r²SCAN predicts that B2MnV2 [Immm, no. 71] has a R(450 nm) of 51 %, a R(550 nm) of 50 %, a R(633 nm) of 57 % and a R(650 nm) of 58 %.
r²SCAN gives V4Ru4Rh5 [I4/m] a R(450 nm) of 71 %, a R(550 nm) of 71 %, a R(633 nm) of 70 % and a R(650 nm) of 70 %.
r²SCAN predicts that NbNiRuZn [I-4m2] has a R(450 nm) of 57 %, a R(550 nm) of 60 %, a R(633 nm) of 59 % and a R(650 nm) of 59 %.
r²SCAN gives La3Pt2Zn4 [C2/m] a R(450 nm) of 42 %, a R(550 nm) of 59 %, a R(633 nm) of 71 % and a R(650 nm) of 72 %.
r²SCAN predicts that Ca2N5W2 [C2/m, no. 12] has a R(450 nm) of 24 %, a R(550 nm) of 23 %, a R(633 nm) of 27 % and a R(650 nm) of 27 %.
r²SCAN gives Y3W2N6 [I4/mmm] a R(450 nm) of 31 %, a R(550 nm) of 21 %, a R(633 nm) of 17 % and a R(650 nm) of 17 %.
r²SCAN gives FePuRuU [F-43m, no. 216] a R(450 nm) of 64 %, a R(550 nm) of 68 %, a R(633 nm) of 67 % and a R(650 nm) of 67 %.
r²SCAN gives Pd8Se2Te [C2/m, no. 12] a R(450 nm) of 50 %, a R(550 nm) of 51 %, a R(633 nm) of 56 % and a R(650 nm) of 57 %.
r²SCAN predicts that CoSi4 [P3_121, no. 152] has a R(450 nm) of 57 %, a R(550 nm) of 55 %, a R(633 nm) of 55 % and a R(650 nm) of 55 %.
r²SCAN gives HfWMn2 [Fm-3m] a R(450 nm) of 62 %, a R(550 nm) of 63 %, a R(633 nm) of 61 % and a R(650 nm) of 61 %.
r²SCAN predicts that In5La6Sn [Immm, no. 71] has a R(450 nm) of 57 %, a R(550 nm) of 59 %, a R(633 nm) of 61 % and a R(650 nm) of 61 %.
r²SCAN predicts that Nb2Co3Ge [P63/mmc] has a R(450 nm) of 53 %, a R(550 nm) of 56 %, a R(633 nm) of 58 % and a R(650 nm) of 58 %.
r²SCAN gives AsMnV [P4/nmm, no. 129] a R(450 nm) of 47 %, a R(550 nm) of 48 %, a R(633 nm) of 51 % and a R(650 nm) of 52 %.
r²SCAN gives Sr2Mg3Rh2 [C2/m] a R(450 nm) of 53 %, a R(550 nm) of 55 %, a R(633 nm) of 58 % and a R(650 nm) of 59 %.
r²SCAN predicts that Sr2PtGa2 [C2/m] has a R(450 nm) of 45 %, a R(550 nm) of 63 %, a R(633 nm) of 63 % and a R(650 nm) of 62 %.
r²SCAN predicts that Ti3Pd2Al2 [R-3m] has a R(450 nm) of 47 %, a R(550 nm) of 52 %, a R(633 nm) of 52 % and a R(650 nm) of 52 %.